First-principles data

| Crystal | System | Theory | Remark | Binding energy E_b of the oxygen 1s level with respect to the vacuum level of the surface without adsorbates (calibrated to one measured line) [eV] | O 1s core-level shift with respect to the substrate line [eV] |
|---|---|---|---|---|---|
| OH-terminated amorphous SiO2 (4.1 OH nm⁻²) | surface O atom (bonded to Si, and to Si of the adsorbate; 0.4 Å below the adsorbate-free surface's top heavy atom; one of 2 alike) beside the adsorbed product of the step O-H* + O-SiPh(OMe)2* → (O)2SiPh(OMe)* + MeOH (earlier: SiPh(OMe)3 binds at O-H and loses OMe as MeOH), 0.69 nm⁻² coverage | HSE06 ΔSCF on r²SCAN+rVV10 geometries | its lab check passed, but had no case like this; one small patch, and a learned potential made the glass; the surface is metastable, as it has a lower form; the product may have lower forms | 538.11 | -0.06 |